Calculated properties

ωB97M-V with measured sublimation enthalpies and rev-vdW-DF2's formation energy of the solid run on reaction 3 MoO2Cl2(g) + SiCl4(g) + 11 H2(g) → Mo3Si(s) + 10 HCl(g) + 6 H2O(g) (remark: this method missed its lab check) finished: ΔH_298K for the reaction = -1.84 eV
PBE0-D3(BJ)//ωB97X-D3(BJ) run on SiCl₃(CH₂CH₂CH₃)···Si(NH₂)(OSiH₃)₃ pre-reactive complex leading to Si(OSiH₃)₃(NHSiCl₂(CH₂CH₂CH₃)) + HCl in the gas phase, singlet; second reactant: a molecular model of an amino group on oxide; surface modeled: silicon oxynitride (remark: not checked against measurements) finished: ΔH_298 with respect to the isolated reactants = -25.4 kJ mol⁻¹
ωB97M-V/C-PCM//B3LYP-D4 run on water-induced Si–Ge bond scission in aqueous SiH(GeH₃)(SiH₃)-GeH₃ (a molecular model of SiGe), associative route in pure H₂O, 3 explicit waters in addition to the reactants (remark: this method missed its lab check; the change with temperature is unreliable; rough, as its top isn't a saddle; ωB97M-V's barriers for Ge and SiGe are far above those from measured etch rates) finished: log₁₀(k_TST/s⁻¹) per bond (pure H₂O, 80 °C) = -8.5, log₁₀(k_TST/s⁻¹) per bond (pure H₂O, 160 °C) = -6.0
transition-state theory on rev-vdW-DF2//r2SCAN+rVV10 run on clean Ru(0001) surface, reaction Ru(EtCp)(dmpd) → C14H19Ru* + H* (by C-H scission; Ru(EtCp)(dmpd) = (2,4-dimethylpentadienyl)(ethylcyclopentadienyl)ruthenium) at a full inhibitor layer of (dimethylamino)trimethylsilane (bound by SiMe3(NMe2) → SiC5H14N* + ½ H2; 1.9 per nm²), less one molecule per cell,, 1.57 nm² surface unit cell, gas-phase pressure of 10 Pa (remark: not checked against measurements; an unconfirmed saddle; with estimated vibrations) finished: log kb (base 10, backward reaction, s⁻¹) at 250 °C = 5.5, log10 of the reaction probability at 250 °C = 0.0
r2SCAN+rVV10 run on Rh(111) clean surface, reaction C5H5* + H* → CpH (ligand's removal by adsorbed hydrogen; following CpH → C5H5* + H*), surface cell area 0.99 nm² (remark: not checked against measurements; r2SCAN+rVV10's magnetism here may be an artefact) finished: ΔE_rxn (separated products) = 3.32 eV, ΔE_rxn (adsorbed products, before desorption) = 0.71 eV, E_des (product) = 2.61 eV
scalar-relativistic r2SCAN run on two-atom system of uncharged S and Se in free space, lowest-energy electronic solution found finished: highest occupied molecular orbital energy at a separation of 0.2 Å = -3.34 eV, highest occupied molecular orbital energy at a separation of 0.25 Å = -4.69 eV, highest occupied molecular orbital energy at a separation of 0.3 Å = -4.46 eV, highest occupied molecular orbital energy at a separation of 0.35 Å = -3.92 eV, highest occupied molecular orbital energy at a separation of 0.4 Å = -3.58 eV, highest occupied molecular orbital energy at a separation of 0.45 Å = -3.32 eV
r2SCAN+rVV10 run on free-standing Hf₀.₅Zr₀.₅O₂ slab (parent phase: monoclinic P21/c, orientation: (1̄01), cation layers: 16), Hf and Zr ordered on alternating planes, unpassivated (remark: not checked against measurements) finished: σ_surf along the 5.21 Å cell vector (tension-positive convention) = -2.32 N/m, in-plane surface stress normal to the 5.21 Å lattice vector (positive = tensile) = 4.98 N/m, magnitude of the surface shear stress along the 5.21 Å cell edge = 0.02 N/m
ωB97M-V/SMD//B3LYP-D4 run on breaking of the Si-Ge bond in a cluster model of SiGe, SiH(GeH₃)(OH)-GeH₃, on reaction with HF₂⁻ in the aqueous phase, associative attack at 1 molar etchant, with 3 more water molecules included explicitly (remark: this method missed its lab check; a lower path may exist; ωB97M-V's barriers for Ge and SiGe are far above those from measured etch rates) finished: in vacuo electronic energy contribution to the free energy of activation at 25 °C = -87.6 kJ mol⁻¹, continuum solvation contribution to the Gibbs energy of activation at 25 °C = 75.7 kJ mol⁻¹, zero-point component ΔE_ZPE of the Gibbs activation energy at 25 °C = 3.8 kJ mol⁻¹, thermal enthalpy contribution to the Gibbs free energy of activation at 25 °C = -1.4 kJ mol⁻¹, entropic component of the activation free energy (−TΔS, 25 °C) = 56.5 kJ mol⁻¹
ωB97M-V//ωB97X-D3(BJ) run on SiCl₃(OSiH₃)⁻(g) → SiCl₂(OSiH₃)⁻(g) + Cl(g) (remark: not checked against measurements) finished: ΔE_diss(0 K) = 2.54 eV
DFT-HSE06 run on interstitial O₂ in an amorphous In–Ga–Zn oxide with atomic ratio In:Ga:Zn = 1:1:4, averaged over sites bordering voids, Fermi level at the bottom of the conduction band, O₂ gas as reference (remark: a learned potential made the glass; not checked against measurements, and a related check on crystals missed; without dispersion) finished: formation energy in charge state 0 = 1.02 eV, formation energy in charge state -1 = 0.16 eV, formation energy in charge state -2 = -0.18 eV
PBEsol on HSE06 geometries run on monoclinic hafnium(IV) oxide, substitutional Ti impurity at the Hf site (TiHf), charge -2, spin 1, about C1 symmetry, nucleus: O with 3 Hf at 2.10 to 2.18 Å and 1 Ti at 2.25 Å, 2.25 Å from the atom with the most spin (remark: the sign means little, as η is near 1) finished: electric quadrupole interaction constant eQV_zz/h of O-17 = -0.53 MHz
HSE06 on r2SCAN geometries run on amorphous InGaZnO4 (cooled at 270 K/ps), O atom (bonded to 3 Ga; 2.93 Å from the defect) at an O vacancy (charge +2; the missing O was bonded to 1 Ga and 2 Zn; nearest metals Zn at 2.2 Å, Zn at 2.4 Å, Ga at 2.5 Å, Ga at 2.7 Å and Ga at 2.7 Å) (remark: such values missed their lab check; a learned potential made the glass; includes a lasting rearrangement of the glass) finished: ¹⁷O C_Q = 6.68 MHz
RPBE//rev-vdW-DF2 run on atomic Cl adlayer on Si-terminated NiSi₂(111), 1.15 nm² surface supercell (remark: not checked against measurements; the surface itself rearranges; may be far too high, as forms that rebuild the surface were set aside) finished: mean energy of formation per adsorbate from Cl₂(g) at 12.2 per nm² = -0.99 eV, mean energy of formation per adsorbate from Cl₂(g) at 13.0 per nm² = -0.81 eV
r2SCAN+rVV10 on rescaled rev-vdW-DF2 geometries run on interstitial F atom beneath the tetragonal MoSi₂(112) surface with Si termination, adsorbate density 4.8 F nm⁻² (4/cell), lowest-energy position of the weakest-bound atom for depths from 2.15 to 4.3 Å, remaining adsorbates on the surface (remark: the same calculation in rev-vdW-DF2 missed its lab check on pure metals; metastable, as a structure with a displaced host atom lies lower) finished: energy difference ΔE with respect to F at the surface adsorption site = 5.79 eV
r2SCAN+rVV10 run on Sn(NMe2)4 adsorbed on bare W(110), associative (non-dissociative) adsorption at 0.88 nm⁻² (remark: at best metastable, as a reacted form is lower in r2SCAN+rVV10) finished: shortest interfacial Sn-W bond, adsorbate Sn to substrate W = 2.94 Å, shortest interfacial N-W bond, adsorbate N to substrate W = 2.23 Å, shortest interfacial H-W bond, adsorbate H to substrate W = 2.14 Å, maximum adsorption-induced Sn–N bond length change = 0.242 Å, maximum adsorption-induced C–H bond length change = 0.037 Å, maximum adsorption-induced C–N bond length change = -0.010 Å
DD-PBE0 run on oxygen vacancy (V_O) in amorphous indium zinc oxide with In:Zn = 1:2, 156-atom cell, configuration 3 (remark: a learned potential made the glass; not checked against measurements) finished: (+2/0) charge transition level below the conduction band minimum, between the most stable site of each charge state = 0.00 eV
HSE06 ΔSCF on r2SCAN geometries run on amorphous In-Ga-Zn oxide (In:Ga:Zn = 4:2:3), In atom (neighbours O at 2.07, 2.11, 2.12 and 2.13 Å; H at 1.89 Å; nearest metal In at 3.25 Å; 1.89 Å from the defect) at an O vacancy holding one H (charge +1; as H on metal; the missing O was bonded to 3 In and 1 Zn; nearest metals In at 2.1 Å, In at 2.3 Å, Zn at 2.4 Å, In at 2.7 Å and Zn at 3.1 Å) (remark: not checked against measurements; a learned potential made the glass; without the cell's charged background, about 0.2 eV higher per unit of positive charge) finished: In 3d core-level binding energy shift relative to the In average in the defect-free film = -0.07 eV
rev-vdW-DF2//r2SCAN+rVV10 run on Si0.5Ge0.5(100)-(2×1), with one H on each dimer atom, reaction SiH3Me → SiH2Me* + H* (opening one of the surface's Si-Ge bonds; SiH3Me = methylsilane), 1.22 nm² cell (remark: not checked against measurements; one random arrangement of the alloy) finished: energy change of reaction from isolated reactants to adsorbed products = -0.27 eV
transition-state theory on ωB97M-V//r2SCAN+rVV10 run on methylated amorphous SiO₂ with 2.8 Si-CH₃/nm² and 1.4 OH/nm² (model of SiOCH), reaction O-H* + TaCl5 → O-TaCl4* + HCl at a full inhibitor layer of (dimethylamino)trimethylsilane (bound by SiMe3(NMe2) + H* → SiC3H9* + C2H7N; 0.7 per nm²), 1.45 nm² surface unit cell, gas-phase pressure of 10 Pa (remark: not checked against measurements; one patch of a glass that a learned potential made; the slab may have a lower form; with estimated vibrations) finished: log k (base 10, k in s⁻¹) for the surface reaction from the adsorbed state at 400 °C = -2.1
r2SCAN+rVV10 run on polar Pca2₁ Hf₀.₅Zr₀.₅O₂ containing Mg on 3.12% of cation sites together with compensating O-site vacancies on 1.56% of O sites, (001) layer biaxially strained by +3%, one Zr₁₆Hf₁₅MgO₆₃ quasirandom cell, no configurational averaging (remark: not checked against measurements) finished: unit-cell parameter a = 5.399 Å, b-axis lattice constant = 5.189 Å, lattice constant c = 4.996 Å
LC-ωPBE-D3(BJ)/SMD//B3LYP-D4 run on aqueous Si(OH)₃-CH₂SiH₃ + H₃O⁺ acid hydrolysis reaction (Si–C cleavage, cluster model of SiC or SiCO), 1 further explicit water, etchant at 1 mol/L, an alternative to the lowest path found, direct path with no adduct (remark: this method missed its lab check; with so few waters the separated reactants lie too high, so the etchant seems too reactive) finished: overall free-energy barrier ΔG‡ (25 °C, largest climb from the reactants or any earlier minimum) = 151.2 kJ mol⁻¹
r2SCAN+rVV10 run on ZrCl4 adsorbed on bare Pt(111), coverage 0.94 per nm², intact (remark: this method missed its lab check) finished: adsorption energy (negative if bound) = -2.10 eV
ωB97M-V/C-PCM//B3LYP-D4 run on F⁻-assisted reaction Si(OSiH₃)₂F-OSiH₃ + H2O (aq, Si-O cleavage, SiO₂ cluster model), associative attack at 1 molar etchant, with 3 more water molecules included explicitly (remark: this method missed its lab check) finished: G_rel of the product complex (25 °C, reference: infinitely separated reactants) = 26.0 kJ mol⁻¹
HSE06 (partly with r2SCAN force constants) + T-matrix and Boltzmann transport run on cubic boron monoarsenide (space group F4̄3m), Mg interstitial (Mgᵢ), q = +2, without phonon-carrier scattering (remark: the same calculation in r2SCAN missed its lab check on dopants that give free carriers; from a small supercell, whose images affect the defect strongly) finished: critical defect concentration for a 10% drop in κL at room temperature = 3.9e+17 cm^-3, critical defect concentration for a 50% drop in κL at room temperature = 4.5e+18 cm^-3